DFT results

compound; space group; case; functional; remark; result
Sc₂SbTe; R3̄m; -; HISS; -; "density of states within about 0.2 eV of the Fermi level 0.405 states/eV per atom; mean Fermi velocity 6.069 10⁵ m/s"
In₄N₃As; Pmm2; -; DFT-LDA; -; density of states within about 0.2 eV of the Fermi level 0.108 states/eV per atom
Zr₂CSb; P6₃/mmc; -; BLYP; -; density of states within about 0.2 eV of the Fermi level 0.581 states/eV per atom
Zr4CN3; Cmmm; -; DFT-LDA; -; density of states within about 0.2 eV of the Fermi level 0.289 states/eV per atom
CaNiCu₂; R3m; -; DFT (PBEsol); -; "density of states within about 0.2 eV of the Fermi level 0.449 states/eV per atom; mean Fermi velocity 5.580 10⁵ m/s; shear modulus (Hill average) 33.45 GPa; Young's modulus (Hill average) 86.80 GPa; elastic constant C11 183.8 GPa; elastic constant C12 66.20 GPa"
TiNi₆In; P4/mmm; on the lattice of VNi6In; SCAN; -; density of states within about 0.2 eV of the Fermi level 0.797 states/eV per atom
ScAg₅; P4/mmm; -; HSE06 hybrid DFT; -; density of states within about 0.2 eV of the Fermi level 0.358 states/eV per atom
Hf₃Te; Pm3̄m; -; r2SCAN+SOC; -; "density of states within about 0.2 eV of the Fermi level 0.923 states/eV per atom; mean Fermi velocity 3.633 10⁵ m/s"
WNbMo₃; R3m; -; LAK; -; density of states within about 0.2 eV of the Fermi level 0.442 states/eV per atom
TiV₂S₄Se₂; P3̄m1; -; r2SCAN+rVV10; -; "density of states within about 0.2 eV of the Fermi level 0.360 states/eV per atom; spin polarisation near the Fermi level 70.55 %; shear modulus (Hill average) 23.11 GPa; Young's modulus (Hill average) 58.17 GPa; elastic constant C11 116.9 GPa; elastic constant C12 48.25 GPa"
Ni₃Sb; Pm3̄m; -; r2SCAN+rVV10; -; "density of states within about 0.2 eV of the Fermi level 0.854 states/eV per atom; mean Fermi velocity 2.857 10⁵ m/s; Drude plasma energy (mean over directions) 4.255 eV; resistivity times mean free path, ρλ (mean over directions) 8.385 10⁻¹⁶ Ω m²"
InGa₂; I4/mmm; on the lattice of InSn2; HSE06 hybrid DFT; doubtful; "density of states within about 0.2 eV of the Fermi level 0.487 states/eV per atom; mean Fermi velocity 9.808 10⁵ m/s"
HfVZn; P4/nmm; -; DFT (PBEsol); -; "density of states within about 0.2 eV of the Fermi level 1.112 states/eV per atom; Drude plasma energy (mean over directions) 4.136 eV; Drude plasma energy (in the basal plane) 4.787 eV; Drude plasma energy (along c) 2.342 eV; resistivity times mean free path, ρλ (mean over directions) 9.909 10⁻¹⁶ Ω m²; resistivity times mean free path, ρλ (in the basal plane) 7.409 10⁻¹⁶ Ω m²"
Ti₄AuAg; Cmmm; -; DFT (PBEsol); -; "density of states within about 0.2 eV of the Fermi level 0.639 states/eV per atom; shear modulus (Hill average) 50.33 GPa; Young's modulus (Hill average) 134.6 GPa; Poisson's ratio (Hill average) 0.338; longitudinal speed of sound in a polycrystal 4.973 km/s; transverse speed of sound in a polycrystal 2.463 km/s"
ZrAgNi₄; F4̄3m; -; vdW-DF-C09; -; density of states within about 0.2 eV of the Fermi level 0.667 states/eV per atom
Ti₂Co; I4/mcm; -; DFT-LDA; -; density of states within about 0.2 eV of the Fermi level 1.392 states/eV per atom